a Rh₃V₂(110) slab (Immm) (6.5 Å thin film) was studied in DFT (PBEsol), where its WF equals 4.92 eV.
Within hybrid DFT (HSE06), the point defect Sb_Sn in cadmium metastannate (CdSnO₃) (P2₁/m) (substituted fraction x = 1/6) is found to have a calculated largest energy gap near the Fermi level of 2.060 eV and a calculated E_LUMO − E_HOMO of 0.000 eV. When undoped CdSnO3 (perovskite) is measured, the band gap is 3.0 eV.
The point defect Sc_Ti in Rh₃Ti (Pm-3m) (substituted fraction x = 1/8) was studied in DFT (r2SCAN), where its DOS near EF (about ±0.4 eV) equals 0.851 states/eV per atom.
I substituting for S (3-fold site) in Ag2Cr2SiS6 (C2/m) (1 in 18) was studied in WC (remark: not the ground state; doubtful: it includes the strain energy of another functional's geometry), where its ΔE_sub equals 0.51 eV.
Co2Hf3Si4 (C2/m) was studied in DFT (r2SCAN), where its atomic volume equals 14.8 Å³ per atom.
CrCu₇ (Fm-3m) was studied in DFT (r2SCAN), where its DOS near EF (about ±0.4 eV) equals 0.323 states/eV per atom, its near-EF spin polarization equals -9.49 % and its largest single-site spin moment (m_max) equals 3.563 Bohr magnetons.
Al₂HfTi₂ (P4/mbm) was studied in DFT (PBEsol) (remark: without LO-TO splitting), where its highest-frequency Γ mode without LO–TO splitting equals 441 cm^-1.
Within DFT (PBEsol), Co₁₀CrMoTi₂W₂ (Imm2) is found to have a net spin moment of 0.14 Bohr magnetons per atom.
Within r2SCAN+SOC, a Sc₄SeTe₄(110) slab (C2/m) (11.3 Å thin film) is found to have a DOS near EF (about ±0.2 eV) of 0.546 states/eV per atom.
Within DFT (r2SCAN), the (001) surface of V8AlGe2 (C2/m) (5.6 Å film) (remark: doubtful: a missing or small moment may come from starting with too little spin, or none) is found to have a WF of 3.65 eV.
a Se₃Ti₂(010) slab (P2₁/m) (7.0 Å thin film) was studied in PET-OMat-S (machine-learned potential), where its E_surf equals 0.63 J/m2.
Within hybrid DFT (HSE06), Cd2AlGaBi2Te2 (Pm) is found to have a calculated bandgap energy of 0.00 eV.
Co₂Ga₂Sr (I4/mmm) was studied in DFT (PBEsol), where its bulk modulus K equals 72 GPa.
Within DFT (PBEsol), Pt2Ag3 (P42/m) is found to have a stiffness matrix element C33 of 213.7 GPa, a stiffness matrix element C44 of 74.29 GPa, a polycrystalline Poisson's ratio ν (Hill average) of 0.359, a longitudinal wave velocity of the polycrystalline aggregate of 4.008 km/s, a transverse elastic wave velocity in the polycrystal of 1.877 km/s and a Debye temperature from elastic constants of 250.2 K.
Within DFT (PBEsol), a MgRh₅Ti₄(110) slab (P4/mmm) (8.8 Å thin film) is found to have a DOS near EF (about ±0.2 eV) of 0.613 states/eV per atom.
The neutral point defect Cᵢ in zirconium monogermanide (ZrGe) (Cmcm) (24-atom supercell, Zr-rich conditions) was studied in DFT (PBEsol), where its formation energy E_f equals 1.98 eV.
Within hybrid DFT (HSE06), a Br₃ClMgRb₂(100) slab (Immm) (12.5 Å thin film) is found to have an ionization potential of 6.33 eV.
The neutral point defect v_La in C₂LaRh (P4₁) (32-atom cell, μi = μi(pure element)) was studied in DFT (r2SCAN), where its formation energy E_f equals 5.54 eV.
A (010) slab of vanadium dioxide (VO₂) (Cmcm) (10.4 Å thin film) was studied in SevenNet-0 (machine-learned potential), where its E_surf equals 1.89 J/m2.
The neutral point defect v_Cu in Al₆Ba₂CuPd (R-3m) (40-atom cell, μi = μi(pure element)) was studied in DFT (PBEsol), where its formation energy E_f equals 1.60 eV.
an AgAl₄Ge₂Y(11-20) slab (R-3m) (4.2 Å thin film) was studied in DFT (r2SCAN), where its E_surf equals 1.03 J/m2.
Within DFT (r2SCAN), the (010) surface of alpha-RuP4 (P21/c) (4.7 Å film) is found to have an ionization potential of 5.46 eV.
Mg₂NiO₃S (Amm2) was studied in DFT-LDA, where its formation energy equals -2.11 eV per atom.
Within hybrid DFT (HSE06), the point defect Ba_La in LaPPd₅ (P4/mmm) (substituted fraction x = 1/4) is found to have a DOS near EF (about ±0.4 eV) of 0.285 states/eV per atom.